ZnMnO3 (No. 155), ε_biax = -1.5% in the (0001) plane / GGA-PBEsol / ε_⊥ (normal to the (0001) plane): 1.493 %
AlGa3Mn4 (No. 47) / MACE-MPA-0 (machine-learned potential) / bulk modulus B_0: 130 GPa
Ti2RuIrO8 (Cmm2), -3% uniaxial strain along [010], other dimensions held / GGA-PBE / average DOS within approximately ±0.4 eV of the Fermi level: 0.418 states/eV per atom / spin polarization around the Fermi energy: -1.30 % / largest local magnetic moment (spin contribution): 0.333 Bohr magnetons / ΔE vs. the undeformed cell: 14.93 meV atom⁻¹ / stress along the uniaxial loading direction (positive for tension): -14.83 GPa
Cu4BeO6 (No. 166) / optB88-vdW (remark: doubtful) / formation energy: -0.9 eV atom⁻¹